Simulation summary

1. Ni1 V5 in P6₃/mmc, fixed Ta₅Ni cell: GGA-PBEsol reflectance at 589 nm 63.45 %, RI at 589 nm 3.625, imaginary refractive index (589 nm) 4.276, RI at 193 nm 0.580, imaginary refractive index (193 nm) 1.980
2. elemental chlorine in Cmce, +0.75% [100] uniaxial strain: HSE06+D3 computed band gap Eg 4.4 eV
3. Au8 Cu2 Mn1 in C2/m, -1.5% isotropic strain within the (100) plane: PBEsol+DMFT highest long-lived on-site d-electron moment in the paramagnetic (PM) phase 3.819 Bohr magnetons, largest instantaneous d-shell moment m_inst 3.908 Bohr magnetons
4. In3 P6 Sc2 Y1 in P3m1: r²SCAN DOS near EF (about ±0.4 eV) 0.167 states/eV per atom